HSE06 run on Al5N3PAs (Imm2) finished: theoretical Eg^dir = 0.998 eV
HSE06+D3(BJ) run on C28H22O2S4 (P21/c), at 4 GPa finished: theoretical Eg^dir = 1.845 eV
PBEsol run on Pb5S2SeTe2 (I4mm, tetragonal) finished: theoretical Eg^dir = 0.459 eV
HSE12 run on bismuth telluride (Fdd2, orthorhombic) finished: theoretical Eg^dir = 0.892 eV; vs experimental value: Bi2Te3 (R-3m): smallest direct gap 0.18 eV
HSE06 run on Al4AgLi3O8 (R-3m, rhombohedral) finished: theoretical Eg^dir = 5.585 eV, hole eff. mass (directional harmonic avg.) = 1.491 mₑ
PBE0@PBE run on indium monoselenide, ultrathin sheet, uniaxially strained by +1.6% along a shortest lattice vector finished: theoretical Eg^dir = 2.821 eV
r2SCAN run on Rb4F3Br (Pmmm, orthorhombic) finished: theoretical Eg^dir = 5.059 eV
HSE06 run on Cd2BaCs2S4 (C2/m, monoclinic) finished: theoretical Eg^dir = 2.857 eV
HSE06 run on Li2InAlS2TeSe (P1) finished: theoretical Eg^dir = 3.079 eV
HSE06 run on AgSrTeI (P4/nmm, tetragonal) finished: theoretical Eg^dir = 1.169 eV, hole eff. mass (directional harmonic avg.) = 1.176 mₑ
M05 run on scheelite-type barium tungstate (I4_1/a, tetragonal) finished: theoretical Eg^dir = 7.614 eV
HSE06 run on SnCdBeO4 (I-4, tetragonal) finished: theoretical Eg^dir = 3.272 eV, arithmetic mean of the Voigt and Reuss shear moduli = 40.09 GPa, polycrystalline Young's modulus (Hill) = 105.5 GPa, elastic tensor component C11 = 175.2 GPa, elastic tensor component C12 = 93.65 GPa, elastic tensor component C13 = 70.75 GPa
HSE06+D3 run on C10H6Al2F4N4 (C2/m, monoclinic), same cell size and shape as C10H6Ga2F4N4 finished: theoretical Eg^dir = 5.026 eV
GW (G0W0 from PBE) run on calcite-type indium borate (R-3c, rhombohedral), ε_[1-100] = +2%, uniaxial finished: theoretical Eg^dir = 5.142 eV
HSEsol run on C4H8N10O8 (P-1, triclinic), under an applied pressure of 4.5 GPa finished: theoretical Eg^dir = 3.704 eV, hole eff. mass (directional harmonic avg.) = 3.126 mₑ
TM run on In2CdGeP4 (I-42m, tetragonal) finished: theoretical Eg^dir = 0.937 eV
TPSSh run on RbAuCl4 (C2/c) finished: theoretical Eg^dir = 2.926 eV
r2SCAN run on Ti2FePdSb2 (I-42d) finished: theoretical Eg^dir = 0.988 eV
HSE12 run on C6H8P2O4S (P2_1/m, monoclinic) finished: theoretical Eg^dir = 2.489 eV
M06-HF run on hafnium ditelluride (I-42d, tetragonal) finished: theoretical Eg^dir = 6.446 eV
WC run on MgCd3Se2Te2 (P3m1) finished: theoretical Eg^dir = 0.478 eV
RS-DDH run on Au2SiSe2S (Cmc2_1, orthorhombic) finished: theoretical Eg^dir = 2.363 eV
PBEsol0 run on tungsten trioxide (Pbcn, orthorhombic), ε_[001] = +1.2%, uniaxial finished: theoretical Eg^dir = 3.419 eV; vs experimental value: unstrained WO3 (P21/c): smallest direct gap 3.5 eV (direct optical gap, photoelectrochemical)
WC run on AuRb3Ge4 (Pmmn, orthorhombic) finished: theoretical Eg^dir = 0.986 eV